Compound  Space group  System  Method  κ$_{L}$,a [W/(m K)]  Lattice thermal conductivity along the b axis [W/(m K)]  κ$_{ph}$ ∥ c [W/(m K)]
Li$_{2}$MnSiO$_{4}$  Pc  T/K = 600  r2SCAN+U  4.1  3.3  3.7